Simulation summary

According to rVV10, YFeF6 (C2/m, #12) has a magnetic moment of 0.62 μB/atom.

At the DFT (r2SCAN) level, the (001) surface of Fe6CoPd5 (Immm) (16.8 Å film) shows a magnetic moment of 1.86 μB/atom.

According to DFT (PBEsol), ZrSc3Co8Al4 (Pm-3m, #221) (remark: doubtful) has a magnetic moment of 0.08 μB/atom.

According to hybrid DFT (HSE06), a slab model of the (110) surface of SrMnZrN3 (about 9 Å thick (on the ordered crystal's own axes)) has a magnetic moment of 0.28 μB/atom.

According to DFT (r2SCAN), the (001) facet of YFe4Sn6 (I-42m, #121) (14.1 Å film) has a magnetic moment of 0.88 μB/atom.

According to TM, the (10-11) facet of Co2PdNi2 (R-3m, #166) (6.6 Å film) has a magnetic moment of 1.08 μB/atom.

According to PBEsol+SOC, U2RuC2 (I4/mmm, #139) has a magnetic moment of 0.03 μB/atom.

At the r²SCAN+rVV10 level, SrCuCo2F8 (Cmmm, #65) shows a magnetic moment of 0.58 μB/atom.

At the DFT (PBEsol) level, the (311) facet of L12-ordered Fe3Pt (5.5 Å film) shows a magnetic moment of 2.26 μB/atom.

At the DFT (r2SCAN) level, the (010) facet of Sc3RhCo2Ge3 (Amm2, #38) (5.5 Å film) shows a magnetic moment of 0.36 μB/atom.

At the hybrid DFT (HSE06) level, the (001) facet of Cu4MnSe4 (I-42m, #121) (16.7 Å film) shows a magnetic moment of 0.34 μB/atom.

According to DFT (r2SCAN), the (110) facet of Hf5Mn4Ru (P4/mmm, #123) (8.9 Å film) has a magnetic moment of 1.00 μB/atom.

At the optPBE-vdW level, the (001) facet of orthorhombic perovskite CaCrO3 (10.5 Å film) (remark: not the ground state) shows a magnetic moment of 0.40 μB/atom.

At the rMS-RPBEl level, Cs2IrCl4Br2 (I4/mmm, #139) shows a magnetic moment of 0.11 μB/atom.

According to MGGAC, the (100) facet of YFe2BSi (I4mm, #107) (7.4 Å film) has a magnetic moment of 0.82 μB/atom.

At the DFT (PBEsol) level, the (10-10) facet of TaWCo4 (P63mc, #186) (4.0 Å film) shows a magnetic moment of 0.38 μB/atom.

At the DFT (r2SCAN) level, Co4Ni4CuRu5 (Pm, #6) shows a magnetic moment of 0.93 μB/atom.

At the DFT (PBEsol) level, Ni6AgBi (P4/mmm, #123) (remark: doubtful) shows a magnetic moment of 0.15 μB/atom.

According to HISS, CrAl2 (I41/amd, #141) has a magnetic moment of 1.17 μB/atom.

At the DFT (PBEsol) level, the (100) facet of VMn2Al5 (I4/mmm, #139) (3.8 Å film) (remark: doubtful) shows a magnetic moment of 0.52 μB/atom.

According to mBEEF, the (001) surface of ScMnGe (I4/mmm) (6.7 Å film) has a magnetic moment of 0.60 μB/atom.

At the BEEF-vdW level, a slab model of the (10-10) surface of CoNiGe (about 11 Å thick (on the ordered crystal's own axes), with Ir for the outermost Co) (remark: doubtful) shows a magnetic moment of 0.02 μB/atom.

According to optB88-vdW, Fe4Pd5 (I4/mmm) has a magnetic moment of 1.45 μB/atom.

According to MS2, Ti4Mn4VFe3Al4 (P-43m, #215) has a magnetic moment of 0.69 μB/atom.

According to DFT (PBEsol), TaV4S8 (C2/m, #12) (remark: doubtful: it relaxed to a cell whose proportions differ from the given one's by over 8%) has a magnetic moment of 0.03 μB/atom.

At the DFT (r2SCAN) level, K2V2H3FCl4 (Fmmm) shows a magnetic moment of 0.33 μB/atom.

At the HSEsol level, the (101) facet of Nb5CrMn4 (P4/mmm, #123) (11.9 Å film) shows a magnetic moment of 0.50 μB/atom.

According to DFT (PBEsol), Pu4BiSb3 (Pm-3m) has a magnetic moment of 2.52 μB/atom.

At the GAM level, rutile vanadium dioxide shows a magnetic moment of 0.33 μB/atom.

At the DFT (r2SCAN) level, a slab model of the (110) surface of Co2Pt2NiAl (about 8 Å thick, with Cu for the outermost Al) shows a magnetic moment of 0.78 μB/atom.

At the r²SCAN+rVV10 level, Pt5PdNi6 (Immm, #71) shows a magnetic moment of 0.64 μB/atom.

At the DFT-LDA level, Ru2CoNi (P-6m2, #187) shows a magnetic moment of 0.17 μB/atom.